Calculated properties

At the rev-vdW-DF2//r²SCAN+rVV10 level, the etch step (*O)3Si(CH3) + HF(g) + HF(g) → (*O)2SiF(CH3) + *OH + HF(g) (HF breaking the Si-O back bond, with a second HF as the proton's relay) on α-cristobalite SiO2(101) with 4.9 Si-CH3 per nm² (1.63 nm² cell) (remark: not checked against measurements) shows a co-adsorption energy of both molecules before reaction (negative if bound) of -0.90 eV, a reaction energy (from the separated reactants to the separated products) of 0.62 eV, a reaction energy (from the separated reactants to the separated products, at the best site found) of -0.42 eV and a reaction energy (from the separated reactants to the adsorbed products, before desorption) of 0.45 eV.

According to RPBE//r²SCAN+rVV10, the etch step (*Si)2(*SiH)Si(NH2) + HF(g) + HF(g) → (*Si)2SiF(NH2) + *SiH2 + HF(g) (HF breaking the Si-Si dimer bond, with a second HF as the proton's relay) on (NH2 + H)/Si(100)-(2×1) (one pair on each dimer, every NH2 on the same side of the row) (1.18 nm² supercell) (remark: not checked against measurements) has a co-adsorption energy of both molecules before reaction (negative if bound) of -0.94 eV, a reaction energy (from the separated reactants to the separated products) of -0.76 eV, a reaction energy (from the separated reactants to the separated products, at the best site found) of -0.83 eV, a reaction energy (from the separated reactants to the adsorbed products, before desorption) of -0.95 eV and a desorption energy of the gaseous product of 0.19 eV.

According to HSE06-D3(BJ)//r²SCAN+rVV10 with a CCSD(T) cluster correction, the etch step (*Ge)SiH2F + HF(g) + H2O(g) → *GeH + H2O(g) + SiH2F2(g) (HF breaking the last Si-Ge back bond, with H2O as the proton's relay) on H-terminated Ge(111) (one H per surface Ge atom) (1.25 nm² supercell) (remark: not checked against measurements) has a co-adsorption energy of both molecules before reaction (negative if bound) of -0.64 eV, a reaction energy (from the separated reactants to the separated products) of -1.15 eV, a reaction energy (from the separated reactants to the adsorbed products, before desorption) of -1.58 eV and a desorption energy of both gaseous products of 0.43 eV.